Within PBEsol, the BeZn4S5(100) surface (space group #119) (slab thickness = 3.7 Å) is found to have a mean nearest-neighbour distance of 2.170 Å, a distance between the top and bottom atomic planes of the slab of 2.259 Å and a min. internuclear distance of 1.994 Å.
the TlCdAsBr6(11-20) surface (space group #149) (slab thickness = 13.9 Å) was studied in LDA, where its calculated bandgap equals 2.86 eV.
Within PET-OMat-S (machine-learned potential), a neutral Rb interstitial in RbGaSbH (space group P3m1) (36-atom cell, from the pure elements) is found to have an energy of formation of 1.41 eV.
Within r2SCAN+rVV10, Co7Pd3 (space group #187) is found to have an enthalpy of formation of 0.08 eV atom⁻¹.